First-principles data

Within HSE06, hydrogen interstitial close to the amorphous La2O3/amorphous HfO2 interface (0.7 Å into the amorphous La2O3 from interface 1, bonded to 1 O at charge +1, bonded to 1 Hf + 2 La at charge -1) (remark: one site in one model; a metastable level; its depth differs with its charge; this method missed its lab check; includes rebonding) is found to have a vertical level above valence band of amorphous La2O3 (charge 0 to +1) of -0.02 eV, a relaxation energy after the vertical transition (charge 0 to +1) of 4.67 eV and a mass-weighted displacement ΔQ between the charge states (+1/0) of 16.7 amu^½ Å.